formula & symmetry & system & method & remark & result \\
\hline
cubic Ti$_{6}$Pt$_{7}$Al$_{16}$ & No. 225 & silicon dopant on an aluminum site (13-fold site), 1 in 16 & rVV10 & - & density of states within about 0.4 eV of the Fermi energy 0.341 states/eV per atom \\
orthorhombic Mg$_{2}$PbSnSe$_{4}$ & No. 25 & neutral tin antisite on the magnesium site (site 1 of 2), 32-atom cell & HSE06 & - & average outward relaxation of the first-neighbor shell around the defect 0.133 angstrom; max. displacement of host atoms 0.172 angstrom \\
orthorhombic La$_{4}$SbSe$_{3}$ & No. 47 & - & PBEsol & - & density of states within about 0.4 eV of the Fermi energy 0.575 states/eV per atom \\
orthorhombic Hf$_{5}$ZrRu$_{6}$ & No. 65 & - & HSE06 & doubtful: it includes the strain energy of another functional's geometry & heat of formation -0.99 eV per atom \\
tetragonal ordered Ta$_{0.5}$Nb$_{0.5}$FeCoGa & No. 115 & - & MS2 & - & net spin moment 0.25 μB/atom \\
Bi2Si3O9 & P63/m & Cr substituting for Bi, 1 in 4 & HSE06 & doubtful: it includes the strain energy of another functional's geometry & energy of substitution -0.73 eV \\
monoclinic Pd$_{5}$Ni & No. 12 & - & PBEsol & - & longitudinal sound speed in the polycrystalline material 5.011 km s⁻¹; transverse wave speed c$_{T}$ in a polycrystalline solid 2.399 km s⁻¹; elastic-constant Debye temperature T$_{D}$ 333.3 K \\
GdS2 & P21/c & (001) surface, 11.6 Å film & PBEsol & - & highest spin moment of any atom 6.923 μB \\
BaSr2Cu & R-3m & - & PBEsol & - & density of states within about 0.2 eV of the Fermi energy 1.104 states/eV per atom; mean magnitude of the group velocity on the Fermi surface 2.300 10⁵ m/s; G$_{Hill}$ 4.88 GPa; Young's modulus (Voigt–Reuss–Hill average) 13.05 GPa; elastic stiffness constant C$_{11}$ 24.25 GPa; elastic stiffness constant C$_{12}$ 7.88 GPa \\
Ti5RuFe4 & P4/mmm & Hf substituting for Ti (site 1 of 3), 1 in 20 & r2SCAN & - & density of states within about 0.4 eV of the Fermi energy 0.323 states/eV per atom \\
monoclinic ScAgF$_{4}$(1 1 0) surface & No. 14 & 9.7 Å film & HSE06 & - & E$_{vac}$ − E$_{VBM}$ 7.76 eV \\
MgYAl4 & - & (100) film, about 9 Å thick ({11-20} on the underlying hexagonal axes), with Zn for the outermost Mg & r2SCAN & doubtful & density of states within about 0.2 eV of the Fermi energy 0.414 states/eV per atom \\
tetragonal YZn$_{2}$Ga$_{2}$(1 0 0) surface & No. 139 & 6.1 Å film & LDA & doubtful & density of states within about 0.2 eV of the Fermi energy 0.553 states/eV per atom \\
cubic Ni$_{3}$Sb & No. 223 & neutral oxygen interstitial, 32-atom cell, Sb-rich & HSE06 & doubtful: it includes the strain energy of another functional's geometry & energy of formation -0.30 eV \\
tetragonal ScAl$_{2}$Si & No. 119 & - & PET-MAD-S 1.6 (machine-learned potential) & - & G$_{Hill}$ 69.71 GPa; Young's modulus (Voigt–Reuss–Hill average) 166.4 GPa; elastic stiffness constant C$_{11}$ 159.2 GPa; elastic stiffness constant C$_{12}$ 68.25 GPa; elastic stiffness constant C$_{13}$ 40.88 GPa; elastic stiffness constant C$_{33}$ 194.8 GPa \\
monoclinic Y$_{2}$PdGe(1 0 0) surface & No. 11 & 10.8 Å film & r²SCAN+SOC & - & WF 3.04 eV \\
monoclinic Rh$_{2}$In$_{9}$ & No. 14 & - & PBEsol & without LO-TO splitting & ω$_{max}$(Γ) 226 cm⁻¹ \\
monoclinic cesium tetraiodomercurate (Cs$_{2}$HgI$_{4}$) & No. 4 & neutral cesium self-interstitial, 28-atom cell & PBEsol & doubtful: the moment doesn't fit the electron count, so bands are partly filled on this k-mesh & net spin magnetic moment per cell 0.750 μB; highest spin moment of any atom 0.210 μB \\
tetragonal Ru$_{3}$PtGeSi$_{3}$ & No. 99 & - & SG4 & - & density of states within about 0.2 eV of the Fermi energy 0.404 states/eV per atom \\
orthorhombic ordered Cd$_{0.4}$Zn$_{0.6}$S$_{0.8}$Se$_{0.2}$(0 1 0) surface & No. 44 & 7.9 Å film & PBEsol & - & calculated bandgap energy 1.56 eV \\
tetragonal MgCuP(0 0 1) surface & No. 129 & 6.1 Å film & HSE06 & - & mean distance to the closest neighbouring atom 2.595 angstrom; geometric slab thickness excluding atomic radii 3.885 angstrom; minimum nearest-neighbour distance 2.528 angstrom \\
orthorhombic SrCuO$_{2}$ & No. 63 & - & PBEsol & - & heat of formation -1.78 eV per atom \\
BaSr$_{2}$Zn & - & (110)-oriented film, about 8 Å thick (on the ordered crystal's own axes), with K for the outermost Ba & HSE12s+SOC & - & WF 2.51 eV \\
monoclinic CaY$_{2}$Se$_{4}$ & No. 10 & iodine dopant on a selenium site (5-fold site), 1 in 16 & LDA & doubtful: it includes the strain energy of another functional's geometry & energy of substitution 0.66 eV \\
Ag2ZnGeSe4 & I-4 & As substituting for Se, 1 in 16 & PBEsol & doubtful: the moment doesn't fit the electron count, so bands are partly filled on this k-mesh & net spin magnetic moment per cell 0.775 μB; highest spin moment of any atom 0.155 μB \\
monoclinic ordered PbSi$_{2.5}$Ge$_{1.5}$O$_{9}$ & No. 6 & - & PBEsol & doubtful: the cell and its end members may not have kept one structure & energy of mixing ΔE$_{mix}$ (reference states: PbSi$_{4}$O$_{9}$ and PbGe$_{4}$O$_{9}$, both in space group P$\bar{6}$c2) 14.63 meV atom⁻¹ \\
monoclinic Fe$_{4}$CoPt$_{3}$ & No. 12 & silver dopant on a platinum site (next to 4 Co and 8 Fe), 1 in 12 & BEEF-vdW & - & energy of substitution 1.52 eV \\
ordered GaSe$_{0.5}$S$_{0.5}$ & - & free-standing 2D crystal & PBEsol & - & E$_{vac}$ − E$_{VBM}$ 6.06 eV \\
tetragonal NaBGeO$_{4}$ & No. 82 & zinc dopant on a sodium site, 1 in 8 & WC & doubtful: it includes the strain energy of another functional's geometry & energy of substitution 3.43 eV \\
Pd4Ag5 & I4/mmm & Mg substituting for Ag (next to 6 Ag and 6 Pd), 1 in 15 & r2SCAN & doubtful & density of states within about 0.4 eV of the Fermi energy 0.393 states/eV per atom \\
tetragonal LaPd$_{5}$P & No. 123 & selenium dopant on a phosphorus site, 1 in 4 & PBEsol & - & energy of substitution 1.17 eV \\
tetragonal TiCoNiZn & No. 119 & - & PBEsol & - & lowest zone-centre optic mode frequency (negative when imaginary) 187.0 cm⁻¹ \\